Calculated properties

ωB97M-V//ωB97X-D3(BJ) gives the reactant complex of the gas-phase reaction HfCpCl3 + cyclo[NHSiH2NHSiH2] → Hf(cyclo[NSiH2NHSiH2])CpCl2 + HCl (singlet; second reactant: a molecular model of a silazane ring of two Si; surface modeled: silicon nitride) (remark: not checked against measurements; a structure keeps a stray imaginary mode) an enthalpy at 298 K relative to the separated reactants of -64.3 kJ/mol.
r2SCAN-D4//ωB97X-D3(BJ) predicts that the reactant complex of the gas-phase reaction MoOF4 + Si(OH)(CH3)(OSiH3)2 → Mo(OSi(CH3)(OSiH3)2)(OH)F4 (singlet; second reactant: a molecular model of a silanol beside a methyl; surface modeled: a low-k organosilicate) (remark: not checked against measurements) has an enthalpy at 298 K relative to the separated reactants of -74.7 kJ/mol.